Simulation summary

## a-SiCN:H (39 at.% H, Si36N22C28H54), reaction Si-C + H2S → Si-SH + H-C of one molecule with one Si-C bond, single typical site: bond length 1.9 Å, Si under attack with 1 N and 3 C neighbors, departing C with 1 H and 3 Si neighbors and angles to the bond of 104°, 110° and 121°
r2SCAN+rVV10 results
remark: this method missed its lab check on reaction energies; the glass is a bond-switching model
reaction free energy (25 °C, 1 bar of each gas): 2.67 eV
reaction free energy (400 °C, 1 bar of each gas): 3.30 eV
reaction free energy (900 °C, 1 bar of each gas): 4.11 eV

## solid Ni(C4H7N2O2)2 (C4H7N2O2 has SMILES CC(=N[O-])C(C)=NO), molecular crystal, space group C2/c
rev-vdW-DF2 results
remark: this method missed its lab check on differences between like compounds; the crystal has an imaginary mode; this functional's sublimation energies depend on the pseudopotentials
electronic energy change on sublimation (no vibrational terms): 151.8 kJ/mol
subl. enthalpy (298 K): 145.8 kJ/mol
ΔE (crystal → unrelaxed gas-phase molecules): 153.6 kJ/mol
monomer relaxation energy E(optimized) − E(crystal geometry): -1.7 kJ/mol

## WC (tungsten carbide) (space group P-6m2, no. 187), freestanding 0.43 nm (0001) film, 3 atomic layers thick, W-terminated top and bottom, current in the [11-20] direction at 300 K
PBEsol on rescaled r2SCAN geometries results
remark: not checked against measurements; very sensitive to the Fermi level
width-normalized ballistic conductance at ΔE_F = -0.2 eV: 3.49 G₀/nm
width-normalized ballistic conductance at ΔE_F = -0.1 eV: 3.09 G₀/nm
width-normalized ballistic conductance at ΔE_F = +0.1 eV: 5.40 G₀/nm
width-normalized ballistic conductance at ΔE_F = +0.2 eV: 6.66 G₀/nm

## As substituting for Se in free-standing monolayer 2H-WSe2
HSE results
remark: such sites, shapes and spins missed their lab check
M_tot (spin only, q = -1): 0.0 Bohr magnetons
nearest-neighbor As–W distance in charge state -1: 2.55 Å
As Bader charge, charge state -1: -0.43 e

## an isolated pair of neutral Ca and Ru atoms, lowest electronic state found, relative to the separate atoms
scalar-relativistic CCSD(T) results
remark: not checked against measurements; less sure, as one determinant describes the pair poorly
interaction energy ΔE_int at 2 Å: -0.320 eV

## a shorted capacitor of tetragonal (P4mm) BaTiO3 (001) between Pt(001) electrodes, 16 cation planes thick, ending in TiO2 below and BaO above, fcc Pt strained to fit the film, abrupt single-domain model, polarized toward the top interface, reached by spontaneous reversal from the opposite polarity
PBEsol on r2SCAN+rVV10 geometries results
remark: not checked against measurements; a band edge may be pinned at the Fermi level
through-thickness electric field in the film (positive along P, negative against it): 1.9 MV/cm

## wurtzite AlN with Mg on 16.7% of the cation sites and Sn on 16.7% of the cation sites, stress-free, one quasi-random Al32Mg8Sn8N48 cell
r2SCAN+rVV10 results
remark: not checked against measurements
unit-cell dimension a: 3.208 Å
c lattice parameter: 5.134 Å

## the gas-phase reaction CH3NC(CH3)NCH2 → CH3C(N)NCH2 + CH3
RPBE//PBE0-D3(BJ) results
remark: not checked against measurements
enthalpy of reaction at 298 K: 278.2 kJ/mol

## gas-phase dissociation ReO2(OMe)⁺ → ReO2 + OCH3⁺ (rearranged)
ωB97M-V//ωB97X-D3(BJ) results
remark: not checked against measurements
dissociation energy at 0 K: 2.83 eV

## surface reaction Si(CH3)3(OC(CH3)(CHC(CH3)(O)))(ads) → Si(CH3)2(OC(CH3)(CHC(CH3)(O)))(ads) + CH3(ads) on Ru(0001)
RPBE//rev-vdW-DF2 results
remark: the reactant is unbound in this method, so this means little
activation barrier relative to the adsorbed reactant: 1.22 eV

## F_O in a-Ga2O3, at an O site with original Ga–O bond lengths of 1.81, 1.87 and 1.92 Å, E_F at the CBM, referenced to ½F2 and ½O2
r²SCAN results
remark: a learned potential made the glass; not checked against measurements; one site in one model; includes a lasting rearrangement of the glass
formation energy at charge -1: 0.54 eV

## hydroxylated anatase TiO2(001) surface (4.7 terminal OH/nm²), C atom (in C2F3O2; bonded to 2 O and C) of the adsorbed product of the step OH* + CF3COOH → O2CCF3* + H2O, adsorbate coverage of 0.78 per nm²
PBEsol ΔSCF on r2SCAN+rVV10 geometries results
remark: not checked against measurements; the real surface's full reconstruction is left out; the product may have lower forms; less sure, as electrons probably drifted into a level that the hole pulls down
C 1s BE shift (reference: C attached to C and 2 O in CF3COOH vapor): -1.90 eV

## gaseous SeI3, name: selenium triiodide
binary-encounter-Bethe (BEB) theory on Hartree-Fock orbitals with an ωB97M-V threshold results
remark: not checked against measurements
Maxwellian electron-impact ionization rate coefficient at T_e = 2 eV: 1.1e-15 m³/s
Maxwellian electron-impact ionization rate coefficient at T_e = 3 eV: 7.5e-15 m³/s
Maxwellian electron-impact ionization rate coefficient at T_e = 5 eV: 4.1e-14 m³/s
Maxwellian electron-impact ionization rate coefficient at T_e = 10 eV: 1.8e-13 m³/s

## first intermediate in the aqueous cleavage of the Si-O bond of Si(OSiH3)2(CH3)-OSiH3 (a cluster model of a low-k organosilicate) by HF with acetic acid, 3 further explicit waters, etchant at 1 mol/L, its parts already together, associative path; at this point: adduct
B3LYP-D4/C-PCM results
Si-O bond distance (bond to the leaving group): 1.765 Å
d(Si–F) of the new bond: 1.851 Å
angle between the newly formed bond and the leaving-group bond: 174 °

## CsCl-type LiHg, r2SCAN-optimized geometry
HSE results
average carrier speed at the Fermi level: 14.2 ×10⁵ m/s

## interstitial O in amorphous In-Zn oxide (In:Zn = 5:1), at a site where it rests at charge 0 as a peroxide ion, with O bonded to In at 2.16 Å, In at 2.24 Å, and O bonded to In at 2.16 Å, In at 2.28 Å, Fermi level at the conduction band minimum, against ½O2
HISS results
remark: a learned potential made the glass; not checked against measurements, and a related check on crystals missed; one site in one model; includes a lasting rearrangement of the glass
formation energy at charge -2: -1.01 eV

## Mo(CO)6(ads) → Mo(CO)5(ads) + CO(ads) on O-covered Mo(110), initial O coverage 11.4 atoms nm⁻², simulation cell of 1.75 nm² in the surface plane
rev-vdW-DF2 results
remark: this method missed its lab check on clean surfaces' barriers; the layer rearranges into a higher form than its reference, and a lower one may exist; the layer has a lower arrangement that the search missed
activation barrier relative to the adsorbed reactant: 0.54 eV

## H_i in a-In-Zn-O (In:Zn = 2:1), total charge -1, r(H–In)₁ = 1.84 Å, r(H–In)₂ = 1.96 Å, r(H···O) = 2.72 Å to the nearest O
r²SCAN results
remark: a learned potential made the glass; this method's wavenumbers just missed their lab check
maximum harmonic vibrational wavenumber of H: 1544 cm-1
net atomic charge of H from Bader analysis: -0.44 e

## Sc5Rh2In4 (space group Pbam, no. 55), after r2SCAN structural relaxation, unit cell with c < a < b
HSE06 + Boltzmann transport with a constant mean free path results
remark: the same calculation in r2SCAN missed its lab check; a component's sign depends on the scattering that is assumed; so anisotropic that a polycrystal's value can lie far from the mean
low-field ordinary Hall constant at 295 K for a field applied along the a direction (positive if hole-like): 1.65 ×10⁻¹⁰ m³/C
low-field ordinary Hall constant at 295 K for a field applied along the b direction (positive if hole-like): 0.545 ×10⁻¹⁰ m³/C
295 K low-field ordinary Hall coefficient (B along c, electrons negative, holes positive): -3.43 ×10⁻¹⁰ m³/C
direction-averaged initial slope dρ_H/dB of the ordinary Hall resistivity at 295 K (negative if electron-like): -0.412 ×10⁻¹⁰ m³/C

## gas-phase reaction Zr(tBu)Cl3 → ZrHCl3 + Me2C=CH2
transition-state theory on ωB97M(2)//PBE0-D3(BJ) results
remark: not checked against measurements
log10 of the high-pressure-limit rate constant in s⁻¹ at 200 °C: -0.7
log10 of the high-pressure-limit rate constant in s⁻¹ at 300 °C: 1.8
log10 of the high-pressure-limit rate constant in s⁻¹ at 400 °C: 3.6

## diamond (carbon), Fe interstitial defect
r2SCAN with HSE06 band edges results
remark: a lower state may be missing; less sure for a partly filled d or f shell; a charge may not be stable; an unsure finite-size correction; the host's gap may be too narrow
ε(+/2+) − E_v: 0.26 eV
E_c − ε(+/2+): 5.04 eV

## the gas-phase silylation IrH(CO)4 + SiH4 → Ir(SiH3)(CO)4 + H2
transition-state theory with Eckart tunneling on ωB97M-V//ωB97X-D3(BJ) results
remark: not checked against measurements
log10 of the fraction of collisions leading to reaction at 100 °C (high-pressure limit): -37.7
log10 of the fraction of collisions leading to reaction at 200 °C (high-pressure limit): -30.7
log10 of the fraction of collisions leading to reaction at 300 °C (high-pressure limit): -26.0
log10 of the fraction of collisions leading to reaction at 400 °C (high-pressure limit): -22.7

## H/Si(001)-(2×1) with ε∥ = +3.0%, reaction PH3(g) + H* → PH2* + H2(g) (exchange with a surface group; the two bonds swap partners) at a surface Si atom, 2.51 nm² slab cell
rev-vdW-DF2//r2SCAN+rVV10 results
remark: not checked against measurements
surface reaction barrier from the adsorbed reactant, E_act: 2.07 eV
TS energy vs. separated reactants: 1.83 eV
activation energy of the reverse reaction starting from the adsorbed products: 2.17 eV
overall reaction barrier, maximum energy rise from any state to a subsequent state, including product desorption: 2.07 eV

## cubic boron arsenide, As antisite on the B site, ground-state configuration in each charge state
HSE results
remark: not checked against measurements
ΔE^f (q = +1, E_F = E_v, hydrostatic, ΔV/V_0 = -1.5%): 243 meV
ΔE^f (q = +1, E_F = E_v, hydrostatic, ΔV/V_0 = +1.5%): -238 meV
formation energy at -2% (001) biaxial strain relative to the unstrained crystal, charge state +1, Fermi level at the valence band maximum: 585 meV
formation energy at +2% (001) biaxial strain relative to the unstrained crystal, charge state +1, Fermi level at the valence band maximum: -306 meV
strain-induced shift in formation energy for charge state q = +1 with E_F at the valence band maximum, uniaxial stress along [110], ε = -1%: 181 meV
strain-induced shift in formation energy for charge state q = +1 with E_F at the valence band maximum, uniaxial stress along [110], ε = +1%: -86 meV

## gas-phase reaction Ge(tBu)Cl3 → GeCl3 + tBu
a collision-limit estimate on ωB97M-V//PBE0-D3(BJ) results
remark: not checked against measurements
log10 of the upper limit to the high-pressure-limit rate constant (s⁻¹) at 200 °C: -12.7
log10 of the upper limit to the high-pressure-limit rate constant (s⁻¹) at 300 °C: -6.9
log10 of the upper limit to the high-pressure-limit rate constant (s⁻¹) at 400 °C: -2.8

## amorphous indium gallium zinc oxide with an atomic ratio of In:Ga:Zn = 2:1:1, In atom (bonded to 6 O at 2.07 to 2.40 Å), quenched, defect-free, sample ID 7
r2SCAN with semicore states results
remark: such values missed their lab check, which had only other elements; a learned potential made the glass
indium-115 quadrupolar coupling C_Q: -228 MHz

## Cl-transfer step from adsorbed SiCl2(CH3)2 to the Cu(111) surface, SiCl2(CH3)2* → SiCl(CH3)2* + Cl*
harmonic transition-state theory on RPBE//rev-vdW-DF2 results
common logarithm of the rate constant of the back reaction in s⁻¹ per site, at 300 °C and unit coverages: 3.0
log10 of the reactive uptake coefficient per gas-surface collision at T = 300 °C: -18.5

## TiN (100), bare, reaction MoF6 → MoF5* + F* at a full inhibitor layer of bis(dimethylamino)dimethylsilane (bound by SiMe2(NMe2)2 → SiC4H12N* + C2H6N*; 1.1 per nm²), lateral cell area: 1.78 nm²
rev-vdW-DF2//r2SCAN+rVV10 results
remark: not checked against measurements; from a constrained structure, not a true saddle; its electronic state is in doubt
apparent activation energy relative to the separated reactants: -3.54 eV
E_TS − E_IS, with the adsorbed state as initial state (IS): 0.57 eV
TS energy on the inhibited surface relative to that on the uninhibited surface, each at its best site: 0.08 eV

## metathesis reaction B(CH3)3 + Zn(C2H5)2 → B(CH2CH3)(CH3)2 + Zn(C2H5)(CH3) in the gas phase
ωB97X-D3(BJ) results
entropy of the singlet transition state for step 1 of 2 relative to the separated reactants at 298 K and 1 bar: -202.0 J/(mol K)
ΔZPE‡ relative to separated reactants (singlet path, step 1 of 2): 10.0 kJ/mol

## amorphous In-Zn oxide (In:Zn = 1:2), O atom (neighbours Zn at 1.86 Å (which has 3 O), Zn at 1.90 Å (4 O), Zn at 1.94 Å (4 O); 3.28 Å from the defect) at an O vacancy (charge 0; the missing O was bonded to 1 In and 3 Zn; nearest metals In at 1.3 Å, Zn at 1.7 Å, Zn at 2.4 Å, Zn at 2.6 Å and Zn at 3.5 Å)
r²SCAN results
remark: not checked against measurements; a learned potential made the glass; with the core hole its sign may differ
O 1s binding energy shift without final-state effects, relative to the O average in the defect-free film: -0.37 eV
initial-state contribution to the O 1s binding energy shift, referenced to the same atom with no defect present: -0.36 eV

## antipolar o-HfO2 (210) film (Pbca, freestanding, 3 cation layers thick), bare slab, Miller indices for a 10.0 × 5.2 × 5.0 Å cell
one-shot HSE06 on r2SCAN+rVV10 orbitals and geometries results
remark: this method missed its lab check; it may have no barrier to the lower form; only metastable; the k-mesh can miss a band edge
bulk-referenced IP of the surface with the higher vacuum energy: 6.92 eV
IE from the bulk valence band edge (lower-E_vac face): 6.89 eV

## 4H-silicon carbide, substitutional O on the C site paired with a vacant C site, 4H polytype, charge +1, spin 1/2, on the hexagonal site of C and the quasi-cubic site of C, about Cs symmetry, nucleus: Si with 2 C at 2.02 to 2.03 Å and 3 Si at 2.35 to 2.63 Å, 2.62 Å from the atom with the most spin
HSE results
remark: the isotropic part lacks core polarization
isotropic HFCC of ²⁹Si: 95.9 MHz
anisotropic HF interaction constant b for ²⁹Si (defined by A∥ = a + 2b): -8.32 MHz